Simulation summary

Formula; Symmetry; Functional; Remark; Highest phonon wavenumber at q = 0 (without LO–TO splitting) [1/cm]
Al2PSb; Pmn21; DFT-PBEsol; without LO-TO splitting; 408
gudmundite (FeSbS); -; DFT-PBEsol; without LO-TO splitting; 429
BaGe2; P-3m1, No. 164; HISS; without LO-TO splitting; 230
Cd5Al3; P4/mmm; PET-OMat-S (machine-learned potential); without LO-TO splitting; 178